compound & symmetry & case & functional & remark & result \\
\hline
amorphous ternary oxide containing indium and gallium in a mole ratio of 1 to 1 & - & In atom (bonded to 4 O; to 6 O without the defect; 3.62 Å from the defect) at interstitial H (charge -1; as a hydroxyl; nearest metals Ga at 2.4 Å, In at 2.6 Å, In at 2.7 Å, Ga at 2.8 Å and Ga at 2.9 Å) & LAK on r²SCAN geometries & such values missed their lab check, which had only other elements; a learned potential made the glass; the structure isn't a minimum in HSE06; metals trap two of the electrons, and in HSE06 such forms are almost never as stable as charge +1; includes a lasting rearrangement of the glass & C_Q (e²qQ/h) of ¹¹⁵In -227 MHz \\
gaseous SnH2(NMe2) & - & name: (dimethylamido)dihydridotin & binary-encounter-Bethe (BEB) theory on Hartree-Fock orbitals with an ωB97M-V threshold & not checked against measurements; its ionization threshold is unsure & total ionization cross section at an incident electron energy of 50 eV 12.3 Å²; total ionization cross section at an incident electron energy of 70 eV 12.7 Å²; total ionization cross section at an incident electron energy of 100 eV 12.1 Å²; total ionization cross section at an incident electron energy of 200 eV 9.27 Å²; total ionization cross section at an incident electron energy of 500 eV 5.30 Å²; total ionization cross section at an incident electron energy of 1000 eV 3.18 Å² \\
Ru(0001), with a quarter layer of O in hcp hollows (2×2) & - & N atom (in C6H18N3Ti; bonded to 2 C and Ti, and to Ru of the surface) of the adsorbed product of the step Ti(NMe2)4 → Ti(NMe2)3* + NMe2*, coverage 0.99 per nm² & RPBE ΔSCF on r²SCAN+rVV10 geometries & its lab check passed, but had no case like this; the product may have lower forms & N 1s core-level binding energy relative to E$_{F}$ (calibrated against one experimental peak) 398.18 eV \\
B-doped wurtzite AlN with B on 16.7% of cation sites, filling adjacent (0001) planes one after another & - & fully relaxed Al$_{40}$B$_{8}$N$_{48}$ supercell & r²SCAN+rVV10 & - & static dielectric constant perpendicular to c at fixed strain 8.51; ε$_{33}$^S (static) 9.44 \\
freestanding (101)-oriented HfO$_{2}$ thin film 8 cation layers thick, cut from the ferroelectric orthorhombic Pca2_1 phase & - & polar direction c, strained +3% along both in-plane directions, compensating ions added per 39 Å² cell: 1 OH⁻ on the positive side, 1 H⁺ on the negative side & one-shot HSE06 on r²SCAN+rVV10 orbitals and geometries & not checked against measurements & surface formation energy (mean of both faces, relative to the equally strained crystal and free H2O at 0 K) 1.20 J/m^2; energy relative to the bulk monoclinic (P21/c) phase without strain and free H2O at 0 K 495.7 meV per cation; total energy of the uncleaved crystal at matching strain relative to that of undeformed monoclinic bulk (space group P21/c) 133.7 meV per cation; H$_{2}$O uptake energy of the bare film, normalised to the number of charge pairs placed on its faces (negative if favourable) -2.460 eV \\
monoclinic (P21/c) HfO2 with C on 12.5% of the cation sites & - & stress-free, one quasi-random Hf28C4O64 cell & DFT (LDA) & not checked against measurements & pseudocubic lattice parameter, shortest axis 5.065 Å; intermediate pseudo-cubic cell parameter 5.074 Å; maximum pseudocubic lattice parameter 5.282 Å \\
Si(111) covered by 1 ML H (one per top Si atom) & - & etch step (*Si)2SiF2 + F(g) → (*Si)SiF3 + *Si• (F• breaking the Si-Si back bond; once the site has reacted with 1 HF), surface area of 1.15 nm² per cell & r²SCAN+rVV10 & not checked against measurements; the path was followed in a higher electronic state & reaction energy referenced to the separated reactants -4.11 eV \\
wurtzite AlN & - & La–vacancy pair moving on the Al sublattice, path: the lowest for long-range travel within one plane, charge -3 & DFT-r2SCAN & not checked against measurements & migration barrier E$_{m}$ 3.34 eV; volume of migration, defined as +∂E$_{m}$/∂p 1.7 Å^3; dE_m/dε for in-plane biaxial strain, (001) plane (ε > 0 in tension) 97 meV/%; minimum strain derivative of the migration barrier over orientations, uniaxial stress along [100] (tensile strain positive) -28 meV/%; upper limit over orientations of the slope of hopping barrier versus tensile strain, uniaxial loading along [100] 77 meV/% \\
Ruddlesden-Popper Ba2TiO4 & - & stress-free, space group Cmcm, the ideal Ruddlesden-Popper cell's axes a ≤ b & DFT-PBEsol & not checked against measurements; functionals give different space groups & mean octahedron–anion–octahedron bond angle 177.3 deg; maximum deviation from 90° of the angles between lattice vectors 0.1 deg \\
gas-phase reaction ZnH(SiH3) → ZnH + SiH3 & - & - & PBE0-D3(BJ) & - & Zn-Si bond length to the leaving ligand in the reactant 2.358 Å; cumulative Wiberg-Mayer bond order of the leaving ligand to the remaining fragment 0.59; reciprocal of the compliance constant of the bond that breaks 135 N/m; q$_{Bader}$(leaving ligand) in the reactant -0.13 e; D$_{e}$ to unrelaxed fragments 292 kJ/mol \\
ZrC & Fm$\bar{3}$m, cubic & vacancy-mediated migration of Cu, substitutional on the C site, paired with V_C & PBEsol on r²SCAN geometries & the same calculation in r2SCAN missed its lab check & activation energy for diffusion with a frozen-in vacancy concentration 2.82 eV \\
reactant-side complex (gas-phase protolysis, ScBr$_{3}$ + HI → ScBr$_{2}$I + HBr) & - & singlet state & PBE0-D3(BJ)//ωB97X-D3(BJ) & not checked against measurements & H(298 K) − ΣH(free reactants, 298 K) -59.1 kJ/mol \\
breaking of the Si-O bond in a cluster model of SiO$_{2}$, Si(OSiH$_{3}$)(OH)F-OSiH$_{3}$, on reaction with HF in the aqueous phase & - & 3 additional explicit water molecules, 1 M etchant, associative mechanism & ωB97M-V/SMD//B3LYP-D4 & this method missed its lab check & electronic energy of the reactant complex relative to the isolated reactants -35.9 kJ/mol; electronic energy ΔE of transition state 1 (2 hydrogen transfers and Si–F bond formation) referenced to the free reactants -18.6 kJ/mol; electronic energy of the first intermediate (adduct) relative to the separated reactants -43.1 kJ/mol; electronic energy of TS2 (H transfer) relative to the separated reactants -26.4 kJ/mol; electronic energy of the second reaction intermediate (adduct) measured from the reactants at infinite separation -31.5 kJ/mol; ΔE(TS3, Si–O cleavage) relative to isolated reactants -26.3 kJ/mol \\
the reaction Rh(C2H4)2(acac)(g) + 7 HCOOH(g) → Rh(s) + 16 CO(g) + 29/2 H2(g) & - & acac: acetylacetonate & r²SCAN+rVV10//rev-vdW-DF2 & this method missed its lab check, putting depositions too far uphill & ΔE$_{rxn}$ (electronic) 22.21 eV; ΔG at 200 °C with each gas at 1 bar 3.74 eV; ΔG at 300 °C with each gas at 1 bar 0.66 eV; ΔG at 400 °C with each gas at 1 bar -2.43 eV \\
an isolated pair of neutral Sn and Pt atoms & - & lowest electronic state found, head-on collision, by centre-of-mass energy & scalar-relativistic Hartree-Fock & not checked against measurements & closest-approach distance at 1000 eV 0.759 Å; closest-approach distance at 3000 eV 0.558 Å \\
reaction TiCl$_{3}$I(g) + e⁻ → TiCl$_{2}$I⁺(g) + Cl⁻(g) + e⁻ & - & - & r²SCAN-D4//ωB97X-D3(BJ) & not checked against measurements & thermochemical onset at 0 K 8.99 eV \\
ZrCp(NMe2)3 adsorbed on amorphous InGaZnO4 with 6.9 OH per nm² & - & coverage 0.86 per nm², reacted: ZrC11H24N3 (with H from the surface, on Ga and O) & RPBE-D3//r²SCAN+rVV10 & not checked against measurements; one small patch, and a learned potential made the glass; the surface is metastable, as it has a lower form; other products may be lower & adsorption energy of the reacted state relative to the gas-phase molecule (negative if exothermic) -2.25 eV \\
4-monolayer-thick MoSe$_{2}$ film stacked AbA/BcB/AbA/BcB from bottom to top & - & planes listed from the bottom, A/B/C for anions, doped via symmetric top and back gates, Fermi-Dirac smearing of 300 K, coordinates frozen, lower vacuum potential subtracted from upper, both extrapolated to halfway between the outermost atoms & rev-vdW-DF2 with spin-orbit coupling & the same calculation in r2SCAN+rVV10 missed its lab check & potential step ΔV at 3×10¹³ cm⁻² hole doping -44.2 mV; potential step ΔV at 1×10¹³ cm⁻² hole doping -60.4 mV; potential step ΔV at 0.3×10¹³ cm⁻² hole doping -58.1 mV; potential jump at n = p = 0 -55.1 mV; potential step at an electron density of 0.3×10¹³ cm⁻² -55.7 mV; potential step at an electron density of 1×10¹³ cm⁻² -53.5 mV \\
the gas-phase dissociative electron attachment e⁻ + BiI2 → BiI⁻ + I & - & - & r²SCAN-D4//ωB97X-D3(BJ) & not checked against measurements; a ground state's spin is unsure & thermochemical onset at 0 K 0.07 eV \\
α-cristobalite SiO2(101) with 4.9 single silanols per nm² & - & Ga atom (in C2H6GaO3; bonded to 2 C, and to 2 O of the surface) of the adsorbed product of the step O-GaMe2* + O3 → O-GaMe(CH2-OOOH)* (earlier: GaMe3 binds at O-H and loses Me as CH4), coverage 0.61 per nm² & HSE06 ΔSCF on r²SCAN+rVV10 geometries & not checked against measurements; the product may have lower forms & Ga 2p3/2 CLS (ref. Ga bound to 3 C in GaMe3 gas) 0.23 eV \\
gas-phase reaction IrF5 → IrF4 + F & - & - & r²SCAN+rVV10//PBE0-D3(BJ) & not checked against measurements & enthalpy of reaction at 298 K 202.3 kJ/mol \\
aqueous oxidation of the Si-Si bond of SiH2(OH)-SiH2CH3 (a cluster model of carbon-doped silicon) by H2O2 & - & stepwise oxidation mechanism, 3 additional explicit waters, etchant concentration 1 mol/L & LC-ωPBE-D3(BJ)/SMD//B3LYP-D4 & this method missed its lab check & maximum Gibbs energy rise from the reactants or any minimum to a later transition state at 25 °C 133.1 kJ/mol; log10 of the pseudo-first-order Eyring rate constant per bond in s⁻¹ at 25 °C and 1 mol/L etchant -10.5 \\
aqueous ligand substitution [NbOF$_{4}$(H$_{2}$O)]⁻ + HF → [NbF$_{5}$(OH)]⁻ + H$_{2}$O & - & - & PBE0-D3(BJ)/SMD//B3LYP-D4 with no outer waters & not checked against measurements, and ωB97M-V/SMD's mean absolute error on binding constants is 8.1 log units & log K value for the reaction at 25 °C 2.7 \\
gas-phase reaction Hf(MeCp)2(CH3)2 + SiH3NHSiH3 → Hf(N(SiH3)2)(MeCp)2(CH3) + CH4 & - & second reactant: a molecular model of an imide bridge; surface modeled: silicon nitride & ωB97X-D3(BJ) & - & internuclear distance of the reacting H–N bond in the second reactant 1.01 Å; MBO of the reacting H–N bond in reactant 2 0.91 \\
amorphous Ga2O3 & - & Ga atom (neighbours O at 1.83, 1.84, 1.86 and 1.86 Å; nearest metal Ga at 2.93 Å; 4.06 Å from the defect) at an O vacancy (charge +1; the missing O was bonded to 3 Ga; nearest metals Ga at 1.9 Å, Ga at 2.4 Å, Ga at 3.0 Å, Ga at 3.2 Å and Ga at 3.7 Å) & LAK on r²SCAN geometries & a learned potential made the glass; this form is never the stable one in HSE06 & s-projected atomic spin population (PAW sphere) 0.002 electrons; on-site p spin magnetisation within the PAW radius 0.002 electrons; d spin density integrated over the atom's PAW sphere 0.001 electrons \\
BH$_{2}$OC(CH$_{3}$)(CHC(CH$_{3}$)(O))(ads) → BHOC(CH$_{3}$)(CHC(CH$_{3}$)(O))(ads) + H(ads) on Mo(110) & - & - & rev-vdW-DF2 & - & B–H distance in the transition state, breaking bond 1.69 Å; imaginary frequency of the transition state (magnitude, rigid slab) 463 cm-1; net Bader charge of the adsorbate at the transition state -1.83 e; ZPE(TS) − ZPE(reactant state) -0.11 eV \\
dissociation of adsorbed Si$_{2}$Cl$_{6}$ into SiCl$_{2}$SiCl$_{3}$* and Cl* on Si-terminated C54 TiSi$_{2}$(111) & - & - & harmonic transition-state theory on optB88-vdW//rev-vdW-DF2 & the same calculation in rev-vdW-DF2 missed its lab check on barriers & base-10 logarithm of the forward reaction rate constant in s⁻¹ at 200 °C 7.6; base-10 logarithm of the forward reaction rate constant in s⁻¹ at 300 °C 8.4; base-10 logarithm of the forward reaction rate constant in s⁻¹ at 400 °C 9.0; lg(k$_{rev}$/s⁻¹) at 300 °C, site-normalised, unit coverages 0.8; log₁₀ of the surface reaction probability per collision from the gas phase at 300 °C -3.4 \\
polar o-Hf$_{0.5}$Zr$_{0.5}$O$_{2}$ with 6.25% of the cations replaced by Sn & - & (001) film, +2% epitaxial strain, one Hf$_{15}$Zr$_{15}$Sn$_{2}$O$_{64}$ SQS supercell & DFT-r2SCAN & not checked against measurements & theoretical bandgap (counting any defect levels) 4.36 eV \\
β-Si$_{3}$N$_{4}$ (0001) surface without adsorbates & - & Al atom (bonded to 3 Cl, and to N of the surface) of intact adsorbed AlCl3, coverage = 0.67/nm2 & PBEsol ΔSCF on r²SCAN+rVV10 geometries & its lab check passed, but had no case like this; the surface is metastable, as it has a lower form; its calibration, in a metal, may not carry over; at best metastable, as a reacted form is lower & Al 2p3/2 core ionization energy (relative to the vacuum level of the surface with no adsorbate, calibrated using one experimental peak) 81.06 eV \\
amorphous InGaZnO_x (In/Ga/Zn molar ratio 1/3/6) & - & O atom (neighbours Zn at 1.91 Å (which has 4 O), Zn at 1.92 Å (4 O), Zn at 2.02 Å (4 O), Zn at 2.16 Å (4 O); 2.51 Å from the defect) at an O vacancy holding two H (charge 0; as two H on metals; the missing O was bonded to 1 Ga and 3 Zn; nearest metals Ga at 1.9 Å, Zn at 2.0 Å, Zn at 2.0 Å, Zn at 2.3 Å and Ga at 3.4 Å) & DFT-r2SCAN & not checked against measurements; a learned potential made the glass; with the core hole its sign may differ & O 1s XPS binding energy shift (initial-state approximation) referenced to the mean of all O sites in the defect-free film -0.40 eV; O 1s BE shift (initial state only, same atom, defective minus pristine) -0.31 eV \\
rutile TiO$_{2}$ supercell (12 formula units) containing 1 oxygen vacancy and 2 Gd substituting for Ti & - & lowest-energy arrangement identified, zero stress, space group P1, ideal rutile cell setting with a ≤ b & r²SCAN+rVV10 & not checked against measurements; the rutile cell is partly reconstructed; the rutile cell can't hold a distortion that may lower it & lattice constant a 4.659 Å; lattice constant b 4.678 Å; cell length c 3.100 Å; cell volume per formula unit 33.66 Å^3; maximum deviation from 90° of the angles between lattice vectors 4.6 deg \\
an isolated pair of neutral Rh and Ba atoms & - & lowest electronic state found, spin-unrestricted & scalar-relativistic r²SCAN & - & spin-squared expectation value ⟨S²⟩ at 0.8 Å 3.76; spin-squared expectation value ⟨S²⟩ at 0.9 Å 0.75; spin-squared expectation value ⟨S²⟩ at 1 Å 0.76; spin-squared expectation value ⟨S²⟩ at 1.1 Å 0.76; spin-squared expectation value ⟨S²⟩ at 1.2 Å 0.75; spin-squared expectation value ⟨S²⟩ at 1.3 Å 0.75 \\